DFT results

tetragonal Ga<sub>2</sub>PSb [P-4m2, No. 115], +0.5% biaxial strain in the (001) plane | WC (remark: doubtful: the gap is so narrow that the bands may be crossed or inverted) | theoretical E<sub>g</sub>: 0.06 eV
KAu5 [P6/mmm] | DFT (PBEsol) | density of states within about 0.2 eV of the Fermi energy: 0.217 states/eV per atom
orthorhombic Ba<sub>2</sub>TiSnO<sub>6</sub> [Pmm2, No. 25] | optB86b-vdW | atomic volume: 13.6 A^3/atom
tetragonal MgSb<sub>2</sub>O<sub>6</sub> [P4<sub>2</sub>/mnm, No. 136] | DFT (PBE) | m<sub>e</sub>*: 0.20 m₀
orthorhombic Sc<sub>5</sub>In<sub>3</sub>N<sub>8</sub> [Pmm2, No. 25], +1.6% uniaxial strain along [010] | PW91 | theoretical minimum direct band gap: 0.974 eV
tetragonal NbZr<sub>2</sub>GeO<sub>8</sub> [P-4m2, No. 115] | DFT (PBE) | mass density: 5.844 g/cm3 | mean nearest-neighbour distance: 2.010 angstrom | lattice parameter a: 3.560 angstrom | unit cell dimension c: 10.67 angstrom | average nearest-neighbor distance at the 4-coordinate Ge site: 2.001 angstrom
BaLaGaO4 [I4mm], +3% uniaxial strain along [001] | DFT (PBE) (remark: without LO-TO splitting) | maximum zone-center phonon frequency (no LO-TO splitting): 563 cm^-1
rhombohedral Al<sub>2</sub>PAs [R3m, No. 160] | DFT-LDA | shear sound speed (polycrystalline): 3.752 km/s | Debye characteristic temperature from elastic data: 449.6 K